Within RPBE on rescaled PBEsol geometries, (0001) cleavage with B occupying interstitial sites on the fracture plane in hexagonal cobalt metal (P6_3/mmc, #194) (4.78 B per nm² or 1 per 4 primitive cells of the plane, neutral cell, cut between atomic planes 1.98 Å apart) (remark: not checked against measurements; a lower form of the guests in the crystal wasn't tried) is found to have a change in relaxed work of separation per B atom (bulk-to-surface segregation energy, negative if embrittling) of -0.02 eV, a relaxed (W_sep − W_sep,pure)/W_sep,pure of -0.4 % and a Griffith work of fracture after relaxation (both fracture surfaces together) of 3.78 J/m^2.

A Ga atom (bonded to 4 O; 3.42 Å from the defect) at interstitial H (charge -1; as H on metal; nearest metals Ga at 1.6 Å, Ga at 2.1 Å, In at 3.1 Å, Ga at 3.3 Å and Ga at 3.4 Å) in a-InGaZnO (In:Ga:Zn = 1:4:1) was studied in LAK on r2SCAN geometries (remark: such values missed their lab check; a learned potential made the glass; usually not the lowest form at this charge; includes a lasting rearrangement of the glass; the sign means little, as η is near 1), where its ⁷¹Ga QCC (C_Q) equals -19.2 MHz.

An O atom (bonded to 1 In and 2 Ga; to 2 In and 2 Ga without the defect; 2.46 Å from the defect) at an O vacancy holding one H (charge +1; as H on metal; the missing O was bonded to 1 In and 2 Ga; nearest metals Ga at 1.9 Å, In at 2.3 Å, Ga at 2.8 Å, In at 3.5 Å and In at 3.6 Å) in non-crystalline In-Ga oxide of metal composition In:Ga = 1:1 was studied in HSE06 on r2SCAN geometries (remark: such values missed their lab check; a learned potential made the glass), where its C_Q(¹⁷O) equals 5.60 MHz.

Within rev-vdW-DF2, the band of the wag of NH2 bonded to Si (mixed with the rock of CH3 bonded to Si; the lower in wavenumber of 2 such; one mode per cell) at the reacting site after the step N-H* + SiMe3(NMe2) → N-SiMe3* + HNMe2 on amorphous Si3N4 with 4.3 NH2/nm² and 4.3 NH/nm² (1.2 nm² cell) (remark: not checked against measurements; one small patch, and a learned potential made the glass; the product may have lower forms; less sure, as it couples to atoms that were held) is found to have an infrared intensity per cell for polarization perpendicular to the surface of 29 km/mol.

Within G0W0@ωB97X-D3(BJ)//ωB97X-D3(BJ), gaseous SnH3(OH) (name: trihydrido(hydroxo)tin) (remark: not checked against measurements) is found to have an ionization energy of occupied level 2, counted from the highest, degenerate levels grouped of 11.8 eV, an ionization energy of occupied level 3, counted from the highest, degenerate levels grouped of 12.6 eV, an ionization energy of occupied level 4, counted from the highest, degenerate levels grouped of 12.7 eV, an ionization energy of occupied level 5, counted from the highest, degenerate levels grouped of 15.5 eV, an ionization energy of occupied level 6, counted from the highest, degenerate levels grouped of 17.9 eV and an ionization energy of occupied level 7, counted from the highest, degenerate levels grouped of 30.1 eV.

Ti-vacancy-assisted migration of Ti-site Zr in tetragonal Ti2CN (I4_1/amd, #141) (an ordered alloy) was studied in optB86b-vdW on r2SCAN geometries (remark: the same calculation in r2SCAN missed its lab check), where its extrinsic diffusion activation energy (fixed vacancy concentration) equals 4.53 eV.

Cr on Hf's site in HfZrO4 (Pc) (polar orthorhombic phase, Hf and Zr in alternate (001) planes, charge +1, spin 1/2, about C1 symmetry, nucleus: Hf with 7 O at 2.09 to 2.26 Å, 3.55 Å from the atom with the most spin) was studied in r2SCAN on HSE06 geometries (remark: hardly checked against measurements for such a metal; may be spin-contaminated; the isotropic part lacks core polarization), where its ¹⁷⁷Hf Fermi contact hyperfine interaction equals 3.91 MHz and its ¹⁷⁷Hf dipolar HFC A_dip (A∥ = A_iso + 2A_dip) equals 0.52 MHz.

gaseous C3F8 (name: octafluoropropane) was studied in binary-encounter-Bethe (BEB) theory on G0W0 levels//ωB97X-D3(BJ) (remark: not checked against measurements), where its total ionization cross section at an incident electron energy of 200 eV equals 12.3 Å², its total ionization cross section at an incident electron energy of 500 eV equals 8.35 Å² and its total ionization cross section at an incident electron energy of 1000 eV equals 5.37 Å².